[PBE] BiTaSe4 [I4_1/a]: mean atomic volume = 28.3 Å^3/atom